Simulation summary

PET-OMat-S (machine-learned potential) run on ordered Hf₀.₅Ti₀.₅O₂ (Pc, No. 7), -1% (010) biaxial strain finished: strain energy per atom = 2.837 meV/atom, average of the two in-plane principal stresses (tension taken as positive) = -4.185 GPa
revPBE run on wurtzite ZnS (P63mc), -3.6% biaxial strain in the (11-20) plane finished: strain energy per atom = 21.70 meV/atom
DFT-PBE run on cubic germanium monotelluride (Fm-3m, No. 225), +3% (001) biaxial strain (remark: doubtful) finished: strain energy per atom = 20.10 meV/atom
DFT-PBEsol run on La₄Y₂O₉ (R3, No. 146), biaxially strained by +1% in the (0001) plane, cell otherwise fixed finished: strain energy per atom = 3.259 meV/atom, average of the two in-plane principal stresses (tension taken as positive) = 3.402 GPa
DFT (r2SCAN) run on Sr₃ZrTi₂O₉ (Cmmm, No. 65), -1.5% (001) biaxial strain finished: strain energy per atom = 7.638 meV/atom, average of the two in-plane principal stresses (tension taken as positive) = -6.314 GPa
SevenNet-l3i5 (machine-learned potential) run on ordered Ge₀.₂Sn₀.₈ (R-3m, No. 166), uniaxially strained by +2.4% along [010] finished: strain energy per atom = 1.427 meV/atom, σ_uniaxial (tensile > 0) = 0.569 GPa
PET-OMat-S (machine-learned potential) run on CoPd2Ni3 (Amm2), -3.6% biaxial strain in the (001) plane, other dimensions held finished: strain energy per atom = 43.41 meV/atom, average of the two in-plane principal stresses (tension taken as positive) = -17.00 GPa
DFT-PBEsol run on Hg₆SSe₂Te₃ (P3m1, No. 156), +5.4% shear deformation between [0001] and [1-100] finished: strain energy per atom = 3.495 meV/atom, shear component of the stress tensor = 0.663 GPa
PET-MAD-S 1.6 (machine-learned potential) run on vanadium mononitride (VN) (P6₃mc, No. 186), biaxially strained by +1.5% in the (0001) plane, cell otherwise fixed finished: strain energy per atom = 6.328 meV/atom, average of the two in-plane principal stresses (tension taken as positive) = 6.184 GPa
DFT-PBE run on LuFe2O4 (C2/m), +2% biaxial strain in the (001) plane (remark: doubtful) finished: strain energy per atom = 5.766 meV/atom
DFT-PBEsol run on ordered RuGe₀.₂₅Si₀.₇₅ (R3, No. 146), +3.6% (11-20) biaxial strain finished: strain energy per atom = 40.43 meV/atom, average of the two in-plane principal stresses (tension taken as positive) = 12.87 GPa
PET-OMat-S (machine-learned potential) run on In₂Ga₂PSb₃ (Amm2, No. 38), +2.4% (001) biaxial strain finished: strain energy per atom = 6.820 meV/atom, average of the two in-plane principal stresses (tension taken as positive) = 1.444 GPa